Computed values

LDA gives tetragonal Li₂AuAsS₄ in P-42m (remark: doubtful: the gap is so narrow that the bands may be crossed or inverted) a computed band gap of 0.1 eV.